Calculated properties

[HSE06 ΔSCF on r2SCAN geometries] amorphous InGaZnO4 quenched at 3 K/ps, Ga atom (with a share of the trapped electrons; neighbours O at 1.86, 1.98 and 2.09 Å; nearest metal Zn at 2.53 Å; 1.61 Å from the defect) at an O vacancy (charge 0; the missing O was bonded to 2 Ga and 1 Zn; nearest metals Zn at 1.4 Å, Ga at 1.6 Å, Ga at 2.6 Å, Ga at 3.2 Å and Zn at 3.5 Å) (remark: not checked against measurements; a learned potential made the glass): Ga 2p core-level binding energy shift relative to the Ga average in the defect-free film = -0.53 eV